Simulation summary

Task: estimate the r²SCAN+rVV10 result for a C atom (bonded to 2 H and 2 C; C-C 1.52 Å; one of 3 alike) of intact adsorbed HexSH on p(2×1)-O/Mo(110) (0.5 ML, threefold hollow) (adsorbate coverage of 0.89 per nm²) (remark: at best metastable, as a reacted form is lower).
Answer: bond length C-H 1.10 Å and height above the adsorbate-free surface's top heavy atom 2.6 Å

Q: What does r²SCAN+rVV10 give for a C atom (bonded to H and 2 C; one of 2 alike) of intact adsorbed thiophene on hydroxylated monoclinic HfO2 (-111) facet with 2.3 terminal OH and 2.3 μ-OH groups per nm² (adsorbate coverage of 0.76 per nm²)?
A: The bond length C-H is 1.08 Å, the shortest bond length C-C is 1.36 Å, the longest bond length C-C is 1.42 Å and the height above the adsorbate-free surface's top heavy atom is 1.9 Å.

Task: estimate the r²SCAN+rVV10 result for a C atom (in CH3; bonded to 3 H, and to Si of the surface) of reacted AlMe3 (split into C2H6Al (on F and O) and CH3 (on Si)) on amorphous SiO2 bearing 4.1 fluorine atoms per square nanometer (adsorbate coverage of 0.69 per nm²) (remark: one small patch, and a learned potential made the glass; the surface is metastable, as it has a lower form; other products may be lower).
Answer: bond length C-H 1.09 Å, bond length C-Si (to the surface) 1.82 Å and height above the adsorbate-free surface's top heavy atom 0.0 Å

Task: estimate the r²SCAN+rVV10 result for a C atom (in C6H16NSi; bonded to 3 H and C; one of 4 alike) of reacted SiH3(NiPr2) (split into C6H16NSi (on Ga and O) and H (on Zn)) on clean amorphous InGaZnO4 surface (adsorbate coverage of 0.86 per nm²) (remark: one small patch, and a learned potential made the glass; other products may be lower).
Answer: bond length C-H 1.09 Å, bond length C-C 1.52 Å and height above the adsorbate-free surface's top heavy atom 1.5 Å